Simulation summary

Calculations on CF₄* → CF₃* + F* on Pt(111) with harmonic transition-state theory on r²SCAN+rVV10//rev-vdW-DF2 (remark: the same calculation in rev-vdW-DF2 missed its lab check on barriers; may include the slab's own magnetism; the program warned about an electronic state) yield a lg(k_fwd/s⁻¹) at 200 °C of -12.7, a lg(k_fwd/s⁻¹) at 300 °C of -8.3, a lg(k_fwd/s⁻¹) at 400 °C of -5.2, a 300 °C reverse rate constant per site at unit coverages, log10(k/s⁻¹) of -5.8 and a log10 of the probability of reaction per surface impingement from the gas at 300 °C of -20.9.
Calculations on the dissociation of adsorbed N₂O into adsorbed N₂ and O on C₆H₆-precovered Mo(110) (1.7 C₆H₆ per nm²) (1.75 nm² cell) with r²SCAN+rVV10//rev-vdW-DF2 (remark: the same calculation in rev-vdW-DF2 missed its lab check on clean surfaces' barriers; an adsorbed state may be short-lived; it may split as it lands) yield an activation energy from the adsorbed reactant of 0.07 eV.
Calculations on the reaction Ni(iPr-amd)2* → Ni(iPr-amd)* + iPr-amd* on Ni/Si-terminated NiSi(111) precovered with 2.6 H per nm² (1.54 nm² cell, iPr-amd: N,N'-diisopropylacetamidinate) with RPBE//rev-vdW-DF2 (remark: the layer rearranges into a higher form than its reference, and a lower one may exist) yield an activation energy from the adsorbed reactant of 0.01 eV.
Calculations on the transition state of the gas-phase protolysis SiH3N(CH3)2 + (CH3)3CNH2 → SiH2(N(CH3)2)(NHC(CH3)3) + H2 (singlet path) with ωB97X-D3(BJ) yield a magnitude of the imaginary vibrational frequency of 1447 cm^-1, a d(Si–H) of the additional bond between the reactants of 1.93 Å, a Si–H Mayer BO (additional inter-reactant bond) of 0.17 and an overall charge on the first reactant's atoms by Hirshfeld (stockholder) partitioning of -0.16 e.
Calculations on Si replacing In complexed with O replacing P in zinc-blende InP (space group F4̄3m) (charge +2, Cs symmetry) with HSE06 at r²SCAN's lattice (remark: the defect has a further local mode, which wasn't calculated) yield a length of the Si–O bond at the defect center in a supercell of 64 lattice sites with single-k-point sampling of 1.617 Å.
Calculations on rock salt Zn0.67Mg0.33O with Ga on 4.17% of the cation sites and compensating vacancies on 2.08% of the cation sites (stress-free, one quasi-random Zn29Mg16Ga2O48 cell) with r²SCAN+rVV10 yield a Zn effective coordination number of 5.9, a mean bond length at Zn sites of 2.121 Å, a Mg effective coordination number of 5.9, a mean bond length at Mg sites of 2.100 Å, a Ga effective coordination number of 5.8 and a mean bond length at Ga sites of 2.007 Å.
Calculations on the band of the symmetric Ru-C stretch of CH bonded to two C and Ru (one mode per cell) at the reacting site after the step RuCp2 → Ru(C5H5)* + C5H5* on (2×2)-O/Ru(0001), 0.25 ML in hcp hollow sites (1.0 nm² cell) with r²SCAN+rVV10 (remark: the product may have lower forms) yield a mean length of the bonds involved in the stretch of 2.185 Å and a bond-projected interatomic force constant in Cartesian coordinates of 5.6 eV/Å².
Calculations on a single Ta adatom on Al(111) under 1.5% of biaxial tension with transition-state theory on PBEsol with r²SCAN+rVV10's prefactor (remark: not checked against measurements; the adatom is metastable, as it's lower once it enters or rearranges the surface) yield an adatom hop rate per path along the easy diffusion direction at 25 °C of 1.4e+08 s⁻¹, an adatom hop rate per path along the easy diffusion direction at 100 °C of 9.5e+08 s⁻¹, an adatom hop rate per path along the easy diffusion direction at 250 °C of 8.7e+09 s⁻¹ and an adatom hop rate per path along the easy diffusion direction at 400 °C of 3e+10 s⁻¹.
With HSE06 ΔSCF on r²SCAN+rVV10 geometries, we obtain for an F atom (in CF2; bonded to C; one of 2 alike) of reacted CF2 (inserted into a surface Si-O bond) on F/a-SiO₂ at 4.1 F atoms nm⁻² (coverage 0.69 per nm²) (remark: its lab check passed, but had no case like this; one small patch, and a learned potential made the glass; the surface is metastable, as it has a lower form; other products may be lower) a F 1s BE (vs. E_vac of the adsorbate-free surface, one-point calibration to experiment) of 692.87 eV.
With rev-vdW-DF2, we obtain for an ordered monolayer of the alcohol C12H26O (R-OH → RO* + ½ H2, R = dodecyl) on clean TiN(100) surface (3.74 molecules per nm², 1 per cell) (remark: this kind of calculation missed its lab check) a d_SAM (top uncoated-surface atom to top adsorbate atom, excl. H) of 11.6 Å.
With PBEsol on rescaled r²SCAN geometries, we obtain for a free-standing 0.59 nm diameter [100] nanowire of Nb3Al (space group Pm-3n) (8 atoms per repeat, as Al2Nb6) (remark: this method missed its lab check on elements' work functions) a work function of 3.78 eV.
With r²SCAN+rVV10, we obtain for the reaction 1/2 I2(g) → I(surface) on 4H-SiC(112̄0) with 1.9 I per nm² adsorbed onto the initially bare surface (1.07 nm² cell) (remark: this method missed its lab check on metals) a mean energy change of the reaction on going from zero to this coverage of -1.58 eV.
With HSE06 ΔSCF on r²SCAN+rVV10 geometries, we obtain for a surface O atom (bonded to O and 5 La; 3.5 Å below the adsorbate-free surface's top heavy atom) beside reacted XeF2 (split into Xe (with no bond to the surface) and 2 × F (on La)) on hydroxyl-terminated hexagonal La₂O₃(0001) with a surface OH density of 10.0 nm⁻² (coverage 0.83 per nm²) (remark: its lab check passed, but had no case like this; one of several forms of this termination; the surface is metastable, as it has a lower form; the substrate's O line converged slowly; other products may be lower; a little less sure, as it converged slowly) a ΔBE(O 1s) vs. the substrate peak of 3.15 eV.
Calculations on gaseous SiH(SiH3)2 (name: hydridobis(silyl)silicon) with binary-encounter-Bethe (BEB) theory on G0W0 levels//ωB97X-D3(BJ) (remark: not checked against measurements) yield a total electron-impact ionization cross section Q_ion(10 eV) of 0.311 Å², a total electron-impact ionization cross section Q_ion(12 eV) of 0.993 Å², a total electron-impact ionization cross section Q_ion(15 eV) of 3.22 Å², a total electron-impact ionization cross section Q_ion(20 eV) of 6.95 Å², a total electron-impact ionization cross section Q_ion(30 eV) of 11.5 Å² and a total electron-impact ionization cross section Q_ion(50 eV) of 13.9 Å².
Calculations on the reaction Zr(CH3O)(MeCp)2(CH3)(g) + 2 [AlCl3]2(g) + 5/2 H2(g) → ZrAl3(s) + Al(CH3)Cl2(g) + 2 cyclo[C(CH2)CHCHCHCH](g) + CO(g) + 10 HCl(g) with RPBE//rev-vdW-DF2 (remark: this method missed its lab check, putting depositions too far uphill) yield a ΔE_elec of reaction of 16.08 eV, a Gibbs reaction energy at 200 °C, all gases at 1 bar each of 9.36 eV, a Gibbs reaction energy at 300 °C, all gases at 1 bar each of 8.12 eV and a Gibbs reaction energy at 400 °C, all gases at 1 bar each of 6.88 eV.
With r²SCAN-D4/SMD//B3LYP-D4, we obtain for the aqueous cleavage of the Si-Si bond of SiH(OSiH3)2-SiH3 (a cluster model of silicon's native oxide) by HF2⁻ with NH4⁺ (3 further explicit waters, etchant at 1 mol/L, its parts already together, an alternative to the lowest path found, associative path) (remark: this method missed its lab check) a ΔG‡(25 °C, largest rise from reactants or any earlier minimum) of 74.4 kJ mol⁻¹.